Simulation summary

Within B3LYP-D4/C-PCM with no outer waters, [Ag(C$_6$H$_5$N$_3$)(H$_2$O)$_3$]+ (solvent: water) (roughly tetrahedral, singlet, ligand bound by 1 ring N, protonated at ring N; ligand, in any protonation state: benzotriazole) (remark: a structure keeps a stray imaginary mode) is found to have a length of the bond between Ag and the ring N of the ligand of 2.210 Å, a minimum Ag–O(H2O) bond distance of 2.357 Å and a maximum Ag–O(water) bond length of 2.779 Å.